Simulation summary

We ran r2SCAN+rVV10 on the reaction C4H12NSi* + H2O → C4H13NSi + OH* at a full inhibitor layer of bis(dimethylamino)dimethylsilane (bound by SiMe2(NMe2)2 → SiC4H12N* + C2H6N*; 1.3 per nm²) on bare C54-TiSi2(001) (1.57 nm² cell) (remark: the slab has a lower form) and found that its H–Si separation at the saddle point for the bond that forms is 1.78 angstrom, its O–H separation at the saddle point for the bond that breaks is 1.25 angstrom, its Si-Si distance at the transition state, for a bond that the reaction breaks is 2.88 angstrom, its Si–Ti separation at the saddle point for the bond that breaks is 3.33 angstrom, its N–Ti separation at the saddle point for the bond that breaks is 2.30 angstrom and its lower bound on the imaginary frequency along the reaction coordinate at the transition state is 1142 1/cm.
We ran r2SCAN+rVV10 on the reaction AlHMe2 → AlC2H6* + H* (AlHMe2 = hydridodimethylaluminium) on a-SiO2 with an OH site density of 4.1 sites/nm² (lateral cell area: 1.45 nm²) (remark: one patch of a glass that a learned potential made; the slab has a lower form) and found that its H–Si separation at the saddle point for the bond that forms is 2.21 angstrom, its O–Si separation at the saddle point for the bond that breaks is 1.72 angstrom and its lower bound on the imaginary frequency along the reaction coordinate at the transition state is 103 1/cm.